Computed values

1. Ti(OH)₄(H₂O)₂ + C₉H₇NO = Ti(C₉H₆NO)(OH)₃(H₂O) + 2 H₂O (aqueous), ligand, in any protonation state: 8-hydroxyquinolinate: r2SCAN-D4/SMD//B3LYP-D4 with no outer waters (remark: not checked against measurements, and ωB97M-V/SMD's mean absolute error on binding constants is 8.1 log units) base-10 logarithm of the equilibrium constant at 25 °C 9.2
2. NbO(OH)₃(H₂O)₂ + C₄H₆O₆ = Nb(C₄H₄O₆)(OH)₃(H₂O) + 2 H₂O (aqueous), ligand, in any protonation state: L-tartrate: ωB97M-V/SMD//B3LYP-D4 with 12 explicit outer waters plus a DLPNO-CCSD(T) correction found without them (remark: not checked against measurements, and ωB97M-V/SMD's mean absolute error on binding constants is 1.8 log units) base-10 logarithm of the equilibrium constant at 25 °C 3.1
3. reaction [SbF(OH)₂(H₂O)] + HF ⇌ [SbF₂(OH)(H₂O)₂] in aqueous solution: r2SCAN-D4/SMD//B3LYP-D4 with no outer waters (remark: not checked against measurements, and ωB97M-V/SMD's mean absolute error on binding constants is 8.1 log units) base-10 logarithm of the equilibrium constant at 25 °C 4.6
4. reaction of [Hf(OH)₄(H₂O)₂] with NCS⁻ and H⁺ in water to give [Hf(NCS)(OH)₃(H₂O)₂] and H₂O, ligand, in any protonation state: thiocyanate: LC-ωPBE-D3(BJ)/SMD//B3LYP-D4 with no outer waters and a literature proton hydration energy (remark: not checked against measurements, and ωB97M-V/SMD's mean absolute error on binding constants is 8.1 log units) base-10 logarithm of the equilibrium constant at 25 °C 11.3
5. aqueous ligand substitution [BF₃(OH)]⁻ + HF → [BF₄]⁻ + H₂O: r2SCAN-D4/SMD//B3LYP-D4 with no outer waters (remark: not checked against measurements, and ωB97M-V/SMD's mean absolute error on binding constants is 8.1 log units) base-10 logarithm of the equilibrium constant at 25 °C 8.2
6. the aqueous equilibrium [MoO(O2)2(H2O)2] + H2O2 ⇌ [MoO(H2O2)(O2)2(H2O)] + H2O, ligand, in any protonation state: peroxide: DLPNO-CCSD(T)/CBS//B3LYP-D4 plus ωB97M-V/SMD solvation with no outer waters (remark: not checked against measurements, and ωB97M-V/SMD's mean absolute error on binding constants is 8.1 log units) base-10 logarithm of the equilibrium constant at 25 °C -3.5
7. aqueous ligand substitution [WO(O₂)₂(OH)(H₂O)]⁻ + H₂O₂ → [WO(HO₂)(O₂)₂(H₂O)]⁻ + H₂O, ligand, in any protonation state: peroxide: PBE0-D3(BJ)/SMD//B3LYP-D4 with no outer waters (remark: not checked against measurements, and ωB97M-V/SMD's mean absolute error on binding constants is 8.1 log units; a structure keeps a stray imaginary mode) base-10 logarithm of the equilibrium constant at 25 °C -1.2
8. aqueous equilibrium [VOF(OH)2] + HF + H2O ⇌ [VOF2(OH)(H2O)2]: ωB97M-V/SMD//B3LYP-D4 with no outer waters (remark: not checked against measurements, and ωB97M-V/SMD's mean absolute error on binding constants is 8.1 log units) base-10 logarithm of the equilibrium constant at 25 °C 2.0, standard Gibbs free energy change for the reaction at 25 °C -11.4 kJ mol⁻¹